First-principles data

compound; symmetry; theory; result
SrCaAl₄; F-43m, no. 216; DFT-r2SCAN; "partial DOS of Sr 4d states at EF per eV and Sr atom 0.43; partial DOS of Ca 3d states at EF per eV and Ca atom 0.38; partial DOS of Al 3p states at EF per eV and Al atom 0.35"
N₂TeSe₂; C2/m, no. 12; r²SCAN+rVV10; "per-atom electron population of the occupied N(2p) states 3.0; occupied N 2p band centre relative to the VBM -6.28 eV; per-atom electron population of the occupied Te(5s) states 2.0; occupied Te 5s band centre relative to the VBM -11.29 eV; per-atom electron population of the occupied Te(5p) states 2.8; occupied Te 5p band centre relative to the VBM -4.33 eV"
Ba₂Mg₅Ag₄; Fmmm, no. 69; DFT-r2SCAN; volume per atom 26.6 Å^3/atom
CrTi5(PO4)6; P1; DFT-HSE06; computed Eg 1.31 eV
CeU₃Pu₂N₆; C2/m, no. 12; DFT-r2SCAN; N(EF) including spin-orbit coupling 0.81 per eV per atom
Ti₂Pd₃Au₆; C2/m, no. 12; DFT-r2SCAN; "C44 88.5 GPa; C55 45.1 GPa; C66 81.5 GPa; C15 -3.5 GPa; C25 -1.2 GPa; C35 2.9 GPa"
Y₃Mg₃Rh₂Ag; P-62m, no. 189; DFT-r2SCAN; "bare plasma frequency ωpl 3.19 eV; r.m.s. Fermi speed 3.67 ×10⁵ m/s; ρ0λ product 20.5 ×10⁻¹⁶ Ω m²; lowest free-carrier plasma energy 2.70 eV; maximum plasma frequency 3.99 eV; figure of merit ρλ along the optimal transport axis 12.0 ×10⁻¹⁶ Ω m²"
Ni₃S; C2, no. 5; DFT-r2SCAN; "per-atom electron population of the occupied Ni(3d) states 8.9; barycentre of the filled part of the Ni 3d band referenced to the Fermi energy -1.95 eV; per-atom electron population of the occupied S(3p) states 4.5; barycentre of the filled part of the S 3p band referenced to the Fermi energy -6.86 eV"